| Crystal | Symmetry | Case | Method | Volume per atom [Å3/atom] |
|---|---|---|---|---|
| LiH3NBr | P21, No. 4 | - | MACE-MPA-0+D3(BJ) (machine-learned potential) | 13.0 |
| Cu2Al3 | I4/mmm, No. 139 | - | HSE | 14.2 |
| Mg8Cu5AuGe2 | C2/m, No. 12 | at 4 GPa | GGA-PBEsol | 15.4 |
| BaSiO3 | R-3m | - | GGA-PBEsol | 11.7 |